Formula	Symmetry	Case	Theory	Result
Al4P2AsSb	I-4	neutral phosphorus-site vacancy (V_{P}) (site 1 of 2), 40-site supercell, all Δμ = 0 relative to the elemental phases	DFT-PBEsol	ΔEf 3.21 eV
Cu6Ag	R-3	-	DFT (LDA)	N(E) within ~0.4 eV of EF 0.293 states/eV per atom